r2SCAN meta-GGA gives CuRhSrAs$_{2}$ (#119) a plasma energy of 4.10 eV, a square root of the mean-square Fermi velocity of 4.46 ×10⁵ m/s, a resistivity–mean free path product (ρλ) of 14.5 ×10⁻¹⁶ Ω m², a minimum plasma frequency of 3.16 eV, a largest intraband plasma frequency of 4.49 eV and a ρλ product along the best axis of 12.1 ×10⁻¹⁶ Ω m².

r2SCAN+rVV10 shifted to the HSE06 gap gives NbCsS$_{6}$ (#9) a zero-frequency electronic refractive index of 2.41, a clamped-ion dielectric permittivity ε(∞) of 5.79, a refractive index at a wavelength of 589 nm of 2.59, a zero-frequency electronic birefringence Δn(0) of 0.221, a refractive-index anisotropy at 589 nm of 0.275 and a photon energy hν at the 1 per micron onset of direct absorption of 2.75 eV.

r2SCAN meta-GGA gives Sn$_{7}$Ni$_{5}$ (#107) a 450 nm reflectance of 49 %, a 550 nm reflectance of 53 %, a 633 nm reflectance of 55 % and a 650 nm reflectance of 56 %.

r2SCAN meta-GGA predicts that RuCaSi (#129) has a volume per atom of 20.0 A^3/atom.

r2SCAN meta-GGA predicts that Ta2RuPtSn2 (I-42d) has a m$_{h}$ (∥ ab) of 0.95 m0 and a m$_{h}$* (∥ c) of 3.1 m0.

r2SCAN + spin-orbit coupling predicts that AlSiPo (#166) has a r²SCAN bandgap including SOC of 0.76 eV.

r2SCAN meta-GGA predicts that PbFCl-type EuOCl (#129) has a shear modulus of elasticity of 36.6 GPa, a modulus of elasticity in tension of 94.0 GPa, a Poisson's coefficient ν of 0.29, a ρ of 6.32 g cm⁻³, a bulk modulus (K) of 67.7 GPa and an elastic anisotropy index Aᵁ of 0.80. As measured, it has a density of 6.42 g/cm³.

r2SCAN meta-GGA predicts that Zr$_{5}$BaN$_{7}$ (#63) has a Re(ε) at 633 nm of 6.5 and an absorptive part ε$_{2}$ of the complex permittivity for 633 nm light of 1.1.

r2SCAN meta-GGA gives ZnCo$_{2}$Zr$_{3}$ (#123) a volume per atom of 17.2 A^3/atom.

r2SCAN meta-GGA gives Pt$_{2}$Rh$_{4}$Zr$_{2}$B (#139) (remark: metallic, and in good metals electrons carry most of the heat) a bulk modulus divided by modulus of rigidity of 2.54, a longitudinal sound velocity of 5.39 km s⁻¹, a v$_{t}$ of 2.74 km s⁻¹, an average sound speed v$_{avg}$ of 3.07 km s⁻¹, a Debye temp. of 374 K and a κ$_{min}$ of 1.0 W/(m K).

r2SCAN meta-GGA gives Mo$_{2}$La$_{2}$O$_{9}$ (#1) a mean La Bader volume of 18.1 Å3, a mean Mo Bader volume of 10.0 Å3 and a mean O Bader volume of 14.4 Å3.

r2SCAN+rVV10 gives PtLa$_{2}$Te (#160) an enthalpy of formation of -1.47 eV atom⁻¹.

r2SCAN+U predicts that RhNiBiO$_{6}$ (#102) has a volume per atom of 11.5 A^3/atom.

r2SCAN+rVV10 gives the 155Gd Mössbauer spectrum of Gd$_{2}$BaCl$_{8}$ (#12) a δ(Gd) relative to the SmPd$_{3}$ source of 0.61 mm/s, a quadrupole coupling eQV_zz at the Gd site of 3.27 mm/s, an EFG tensor eigenvalue V$_{zz}$ for Gd of 7.44 ×10²¹ V/m² and an asymmetry parameter η of the Gd EFG tensor of 0.11.

r2SCAN+rVV10 predicts that TiPa$_{3}$Rb$_{3}$S$_{8}$ (#166) has a minimum Ti–S interatomic distance of 2.62 Å, a minimum Pa–S interatomic distance of 2.74 Å and a minimum Rb–S interatomic distance of 3.26 Å.

r2SCAN+rVV10 gives PaPtKSe$_{3}$ (#63) a K 3p orbital occupancy per atom of 6.0, a K 3p-band center vs. VBM (occupied states) of -14.46 eV, a Pt 5d orbital occupancy per atom of 8.9, a Pt 5d-band center vs. VBM (occupied states) of -3.00 eV, a Pa 6d orbital occupancy per atom of 2.9 and a Pa 5f orbital occupancy per atom of 1.7.

r2SCAN meta-GGA predicts that TaHf$_{5}$C$_{4}$ (#12) has an elastic constant C$_{44}$ of 15.5 GPa, an elastic constant C$_{55}$ of 105 GPa, an elastic constant C$_{66}$ of 132 GPa, an elastic constant C$_{15}$ of 1.3 GPa, an elastic constant C$_{25}$ of 3.5 GPa and an elastic constant C$_{35}$ of -1.8 GPa.

r2SCAN meta-GGA gives VRhCa$_{2}$O$_{6}$ (#14) an electron effective mass for density of states calculations of 2.7 m0, a conduction-band effective DOS at 300 K of 1.1e+20 cm^-3, an energy difference between the first and second conduction bands of 0.00 eV, an effective hole mass of 3.7 m0, a valence band DOS mass of 12 m0 and a N$_{v}$ at 300 K of 1e+21 cm^-3.

r2SCAN+U gives CaTi2O4 (Pmmn) an electron effective mass for density of states calculations of 5.7 m0, a conduction-band effective DOS at 300 K of 3.4e+20 cm^-3, an energy of the next same-spin conduction band above the lowest conduction band of 0.00 eV, an effective hole mass of 6.3 m0, a valence band DOS mass of 17 m0 and a N$_{v}$ at 300 K of 1.7e+21 cm^-3.

r2SCAN meta-GGA gives Ta$_{3}$LaSr$_{2}$O$_{11}$ (#71) an average electron effective mass of 1.60 m0.

r2SCAN meta-GGA predicts that ZnIr$_{4}$Y$_{5}$ (#123) has a net magnetic moment μ of 0.00 Bohr magnetons per atom.

r2SCAN meta-GGA predicts that LuSeO$_{3}$Cl (#62) has a volume per atom of 17.8 A^3/atom.

r2SCAN+rVV10 shifted to the HSE06 gap predicts that C$_{12}$H$_{12}$Br$_{2}$CuN$_{2}$ (#15) has a photon energy hν at the 1 per micron onset of direct absorption of 3.54 eV, a computed absorption onset relative to the band gap of 0.63 eV, a photon energy hν at the 10 per micron onset of direct absorption of 4.85 eV, a direct-transition absorption coefficient α(589 nm) of 0.00 per μm and a theoretical maximum power conversion efficiency of a 0.5 μm thick solar cell from direct absorption of 1.3 %.

r2SCAN meta-GGA predicts that Ca3Ni2P3 (Cmcm) has a 450 nm reflectance of 41 %, a 550 nm reflectance of 38 %, a 633 nm reflectance of 41 % and a 650 nm reflectance of 41 %.